## near-interface Si dangling bond backbonded to 2 Si + 1 O, SiO₂ on Si(001), model 3, 0.7 Å into the Si from interface 2, total charge -1, reaction: Si-H + H in a bond of the channel → bare Si + H2
r²SCAN results
remark: one path at one site in one model; the bonds that change differ from those named; the same calculation in HSE06 missed its lab check
energy of the initial state relative to the neutral dangling bond alone, H2 in the gas and an electron at the conduction edge of Si: 0.03 eV

## Si dangling bond with two Si and one O back bonds near the Si(001)/Al₂O₃ interface, 0.6 Å into the Si from interface 1, the upper (001) face of Si against Al2O3, total charge -1, reaction: Si-H + H in a bond of the channel → bare Si + H2
r²SCAN results
remark: one path at one site in one model; the bonds that change differ from those named; the same calculation in HSE06 missed its lab check
energy of the initial state relative to the neutral dangling bond alone, H2 in the gas and an electron at the conduction edge of Si: 0.00 eV
energy of the transition state relative to the neutral dangling bond alone, H2 in the gas and an electron at the conduction edge of Si: 1.04 eV
energy of the final state relative to the neutral dangling bond alone, H2 in the gas and an electron at the conduction edge of Si: 0.03 eV